Calculated properties

HfS$_{2}$ (P$\bar{3}$m1, trigonal), 1T, (0001)[$\bar{1}$100] shear, other stresses relaxed by r²SCAN+rVV10 (remark: the indices depend on the axes' setting, which may be turned 180° about c from the usual one) → bond distance r_Hf–S (bond with the largest elongation, shear strain 14%) 2.541 Å, bond distance r_Hf–S (bond with the largest elongation, shear strain 17.5%) 2.541 Å